DFT (r2SCAN) predicts that Y3ZrO [Pm-3m, no. 221] has a formation energy of -1.16 eV per atom. DFT (r2SCAN) predicts that YbAuCd [Pnma, no. 62] has a formation energy of -0.71 eV per atom. r2SCAN+rVV10 predicts that C10H5BrO3 [P-1, no. 2] has a formation energy of -0.19 eV per atom. DFT (r2SCAN) predicts that BaCu2Au9 [I41/amd] has a formation energy of -0.25 eV per atom. DFT (r2SCAN) gives BaLa2O4 [C2/c, no. 15] a formation energy of -3.36 eV per atom. DFT (r2SCAN) gives Zr4CuAl [P4/mcc] a formation energy of -0.21 eV per atom. DFT (r2SCAN) gives Li4CrU3S8 [C2/m] a formation energy of -1.61 eV per atom. r2SCAN+U gives LaUPu2O8 [Pmmm, no. 47] a formation energy of -3.66 eV per atom. DFT (r2SCAN) predicts that Ni5Zn2GeB2 [P4/mbm, no. 127] has a formation energy of -0.22 eV per atom. r2SCAN+U+rVV10 predicts that CsHgVCl6 [C2, no. 5] has a formation energy of -1.42 eV per atom. DFT (r2SCAN) gives Ba8Rh3RuO16 [I4/mmm, no. 139] a formation energy of -2.21 eV per atom. r2SCAN+U+rVV10 predicts that NaLiCoBr4 [I-4, no. 82] has a formation energy of -1.24 eV per atom. DFT (r2SCAN) gives CuSeS [P213] a formation energy of -0.14 eV per atom. r2SCAN+U+rVV10 predicts that PbMnCl5 [C2/c, no. 15] has a formation energy of -1.26 eV per atom. DFT (r2SCAN) predicts that Y6MgIn [Pm-3, no. 200] has a formation energy of -0.11 eV per atom. r2SCAN+U predicts that MnBO3 [R-3, no. 148] has a formation energy of -2.33 eV per atom. r2SCAN+rVV10 predicts that Ag3Sc3ZrTe8 [R-3m, no. 166] has a formation energy of -0.89 eV per atom. DFT (r2SCAN) predicts that CaMnZnP [P4/nmm] has a formation energy of -0.63 eV per atom. r2SCAN+rVV10 gives Cs4HfS4 [I-42m] a formation energy of -1.61 eV per atom. DFT (r2SCAN) predicts that Li6Pb2O7 [P-1, no. 2] has a formation energy of -1.66 eV per atom. DFT (r2SCAN) gives Y2MgIn [P4/mmm] a formation energy of -0.41 eV per atom. DFT (r2SCAN) predicts that Y2RuZn [P4/mmm, no. 123] has a formation energy of -0.35 eV per atom. r2SCAN+rVV10 predicts that GaPo [P-6m2] has a formation energy of -0.24 eV per atom. DFT (r2SCAN) gives V3FePt12 [P4/mmm, no. 123] a formation energy of -0.47 eV per atom.